Simulation summary

ordered Hf0.25Zr0.75O2 in P-4m2, no. 115, ε_biax = -1.5% in the (001) plane; DFT-PBEsol (remark: doubtful); m_h* (harmonic average over directions): 1.155 m_0
HfZrS4 in P2/m, +2% biaxial strain in the (100) plane; DFT-PBE; m_h* (harmonic average over directions): 0.671 m_0